Within r2SCAN+rVV10, SiMe3(NMe2) adsorbed on hydroxylated monoclinic HfO2(-111), with 2.3 terminal OH, 2.3 bridging OH and 2.3 H2O per nm² (intact molecule, surface coverage 0.76 nm^-2) is found to have a length of the shortest adsorbate-to-surface H-Hf bond of 2.61 Å, a closest H···N hydrogen-bonding contact, surface O-H as donor of 1.73 Å, a largest Si-N bond length change, adsorbed minus free molecule of 0.030 Å and a largest C-N bond length change, adsorbed minus free molecule of 0.018 Å.